DFT results

crystal & theory & remark & result \\
\hline
film of Fe$_3$Al$_2$Si$_4$(001) on Ta$_2$AlC(0001) & r²SCAN+rVV10 & - & work of separation 4.69 J m⁻²; shortest interfacial contact distance 2.47 Å; contact potential -1.18 eV \\
film of NbPd$_3$(101) on HfS$_2$(0001) & r²SCAN+rVV10 & this method failed a lab check: work of separation & work of separation 1.85 J m⁻² \\
Mg(0001)/TiB(210) & r²SCAN+rVV10 & - & work of separation 2.08 J m⁻²; W$_{adh}$ (upper limit 2 × metal surface energy) 1.33 J m⁻²; contact angle θ 0 degrees; interface spacing 1.91 Å \\
film of Ir$_2$Si(001) on Ba$_4$Sb$_2$O(001) & r²SCAN+rVV10 & this method failed a lab check: work of separation & work of separation 1.58 J m⁻² \\
I41/amd NbBO4(110) on P63mc BeO(10-10) & r²SCAN+rVV10 & - & work of separation 0.60 J m⁻²; shortest interfacial contact distance 1.86 Å; interface dipole (ID) -1.54 eV \\
film of tetragonal MoO$_2$(100) on HgCdTe$_2$(100) [zincblende (110)] & r²SCAN+rVV10 & this method failed a lab check: work of separation & work of separation 0.17 J m⁻² \\
film of tetragonal ZrO$_2$(101) on Ba$_2$Bi$_2$O$_5$(100) & r²SCAN+rVV10 & - & work of separation 1.06 J m⁻²; shortest interfacial contact distance 2.00 Å; interface dipole (ID) 1.24 eV \\
film of SnSe$_2$(0001) on ScN(100) & r²SCAN+rVV10 & - & work of separation 0.58 J m⁻²; shortest interfacial contact distance 2.95 Å; interface dipole (ID) 1.16 eV \\
film of MgF$_2$(100) on Ge(100) & r²SCAN+rVV10 & - & work of separation 0.39 J m⁻²; shortest interfacial contact distance 2.12 Å; interface dipole (ID) 0.45 eV \\
film of AlSb(110) on InF$_3$(10$\bar{1}$4) & r²SCAN+rVV10 & - & work of separation 1.66 J m⁻²; shortest interfacial contact distance 1.73 Å \\
film of Ca$_2$SnO$_4$(010) on NbO$_2$(100) & r²SCAN+rVV10 & - & work of separation 1.92 J m⁻²; shortest interfacial contact distance 1.94 Å; interface dipole (ID) -2.11 eV \\
film of LaRh$_2$(100) on Ba$_2$OTe(001) & r²SCAN+rVV10 & this method failed a lab check: work of separation & work of separation 1.06 J m⁻² \\
Fm-3m BaF2(110) on P213 FeSi(110) & r²SCAN+rVV10 & - & work of separation 0.74 J m⁻²; shortest interfacial contact distance 1.77 Å; interface dipole (ID) -2.69 eV \\
film of LuVO$_4$(100) on HfS$_2$(0001) & r²SCAN+rVV10 & - & work of separation 0.34 J m⁻²; shortest interfacial contact distance 2.92 Å; interface dipole (ID) 0.33 eV \\
Fm-3m Rh2P(111) on P63/mmc Zr3Al3C5(0001) & r²SCAN+rVV10 & - & work of separation 2.97 J m⁻²; shortest interfacial contact distance 2.29 Å; contact potential 1.88 eV \\
Pnma Co2Si(001) on Pnma MoO3(100) & r²SCAN+rVV10 & this method failed a lab check: work of separation & work of separation 1.31 J m⁻² \\
film of TiC(100) on Ba$_2$Nb$_5$O$_9$(001) & r²SCAN+rVV10 & - & work of separation 2.65 J m⁻²; shortest interfacial contact distance 2.14 Å; contact potential 1.50 eV \\
film of NbGe$_2$(10$\bar{1}$1) on AlN(11$\bar{2}$0) & r²SCAN+rVV10 & this method failed a lab check: work of separation & work of separation 1.81 J m⁻² \\
film of Hf(10$\bar{1}$1) on Pd$_2$Si(11$\bar{2}$1) & r²SCAN+rVV10 & - & work of separation 4.11 J m⁻²; shortest interfacial contact distance 2.69 Å; contact potential -0.99 eV \\
film of Cu$_2$SnS$_3$(010) on InAs(110) & r²SCAN+rVV10 & - & work of separation 0.68 J m⁻²; shortest interfacial contact distance 2.34 Å; interface dipole (ID) 0.85 eV \\
film of tetragonal GeO$_2$(100) on LiB$_3$O$_5$(100) & r²SCAN+rVV10 & - & work of separation 1.15 J m⁻²; shortest interfacial contact distance 1.47 Å; interface dipole (ID) 0.89 eV \\
film of GaP(100) on As$_2$Te$_3$(001) & r²SCAN+rVV10 & - & work of separation 0.63 J m⁻²; shortest interfacial contact distance 2.35 Å; interface dipole (ID) -0.02 eV \\
film of Zr(10$\bar{1}$0) on LiCl(100) & r²SCAN+rVV10 & this method failed a lab check: work of separation & work of separation 0.57 J m⁻² \\
film of Ta$_5$Si$_3$(110) on Ni(110) & r²SCAN+rVV10 & - & work of separation 5.51 J m⁻²; shortest interfacial contact distance 2.24 Å; contact potential -0.26 eV \\
film of Ti$_3$Al(0001) on Bi$_2$Te$_3$(0001) & r²SCAN+rVV10 & this method failed a lab check: work of separation & work of separation 2.10 J m⁻² \\
P63/mcm Ti5Si3(0001) on R-3m Bi2Te3(0001) & r²SCAN+rVV10 & this method failed a lab check: work of separation & work of separation 2.12 J m⁻² \\
film of ZrOS(110) on SrHfO$_3$(001) & r²SCAN+rVV10 & - & work of separation 1.89 J m⁻²; shortest interfacial contact distance 2.02 Å; interface dipole (ID) 1.56 eV \\
CuPd(110)/ZnWO$_4$(010) & r²SCAN+rVV10 & this method failed a lab check: a work of adhesion's change between two substrates & work of separation 1.01 J m⁻²; W$_{adh}$ (upper limit 2 × metal surface energy) 1.01 J m⁻²; contact angle θ 119 degrees \\
film of BaZnO$_2$(01$\bar{1}$2) on cubic CdSe(100) & r²SCAN+rVV10 & - & work of separation 0.99 J m⁻²; shortest interfacial contact distance 2.15 Å; interface dipole (ID) -0.66 eV \\
film of YCo$_5$(0001) on InP(111)B & r²SCAN+rVV10 & this method failed a lab check: work of separation & work of separation 3.23 J m⁻² \\
P42/mnm MgSb2O6(100) on F-43m ErNiSb(110) & r²SCAN+rVV10 & - & work of separation 2.90 J m⁻²; shortest interfacial contact distance 2.00 Å; interface dipole (ID) 2.43 eV \\
film of Ta$_2$Si(211) on cubic TaN(100) & r²SCAN+rVV10 & - & work of separation 3.18 J m⁻²; shortest interfacial contact distance 2.27 Å; contact potential 1.34 eV \\